Within DFT (r2SCAN), TiNbAl (Imm2, #44) is found to have a lattice constant a of 3.010 Å, a lattice constant b of 3.753 Å, a lattice constant c of 8.984 Å, a density of 5.490 g/cm³ and a mean distance to the nearest neighbour of 2.826 Å. TiZrSn2Sb2 (P4mm, #99) was studied in DFT (r2SCAN), where its lattice constant a equals 3.991 Å, its lattice constant c equals 8.648 Å, its density equals 7.473 g/cm³ and its mean distance to the nearest neighbour equals 2.929 Å. Within DFT (r2SCAN), ordered TiSi0.75Ge0.25 (C2/m, #12) is found to have a lattice constant a of 11.22 Å, a lattice constant b of 7.603 Å, a lattice constant c of 2.811 Å, a density of 4.889 g/cm³, a mean distance to the nearest neighbour of 2.611 Å and a β of the conventional cell of 99.16 °. Within DFT (PBEsol), Sc3InO (Pm-3m, #221) is found to have a lattice constant a of 4.393 Å, a density of 5.205 g/cm³ and a mean distance to the nearest neighbour of 2.378 Å. Sr3Mg2Cu2As4 (P-3m1, #164) was studied in hybrid DFT (HSE06), where its lattice constant a equals 4.339 Å, its lattice constant c equals 15.93 Å, its density equals 4.718 g/cm³ and its mean distance to the nearest neighbour equals 2.747 Å. Cs2K2ZnSb2 (R-3m, #166) was studied in hybrid DFT (HSE06), where its lattice constant a equals 6.389 Å, its lattice constant c equals 28.71 Å, its density equals 3.205 g/cm³ and its mean distance to the nearest neighbour equals 3.176 Å. Within hybrid DFT (HSE06), Sr3VPO8 (R3m, #160) (P = 2.5 GPa) is found to have a lattice constant a of 5.465 Å, a lattice constant c of 19.84 Å, a density of 4.591 g/cm³, a mean distance to the nearest neighbour of 1.808 Å, a shortest distance from V to its first shell of neighbours of 1.665 Å and a longest distance from V to its first shell of neighbours of 1.691 Å. Within DFT (r2SCAN), ordered In0.4Al0.6N (R3m, #160) (P = 15 GPa) is found to have a lattice constant a of 3.170 Å, a lattice constant c of 39.69 Å, a density of 5.490 g/cm³, a mean distance to the nearest neighbour of 1.886 Å, a shortest distance from Al to its first shell of neighbours of 1.813 Å and a longest distance from Al to its first shell of neighbours of 1.919 Å. PbCl4 (C2/c) was studied in r2SCAN+D3(BJ), where its lattice constant a equals 12.06 Å, its lattice constant b equals 5.349 Å, its lattice constant c equals 10.50 Å, its density equals 3.815 g/cm³, its mean distance to the nearest neighbour equals 2.399 Å and its β of the conventional cell equals 116.2 °. As measured, Al (phase not stated) has a density of 2.7 g/cm³ (4.2 K, 99.7% purity). hexagonal close-packed Al was studied in DFT (r2SCAN), where its lattice constant a equals 2.824 Å, its lattice constant c equals 4.641 Å, its density equals 2.795 g/cm³, its mean distance to the nearest neighbour equals 2.824 Å, its shortest distance from Al to its first shell of neighbours equals 2.824 Å and its longest distance from Al to its first shell of neighbours equals 2.836 Å. Rh3Pt (I4/mmm) was studied in DFT (r2SCAN), where its lattice constant a equals 3.834 Å, its lattice constant c equals 7.675 Å, its density equals 14.83 g/cm³ and its mean distance to the nearest neighbour equals 2.711 Å. Cd3Zn2Se2Te3 (R3m, #160) (-1.5% (0001) biaxial strain) was studied in hybrid DFT (HSE06), where its lattice constant a equals 4.336 Å, its lattice constant c equals 54.57 Å, its density equals 5.656 g/cm³, its mean distance to the nearest neighbour equals 2.629 Å, its shortest distance from Se to its first shell of neighbours equals 2.465 Å and its longest distance from Se to its first shell of neighbours equals 2.664 Å.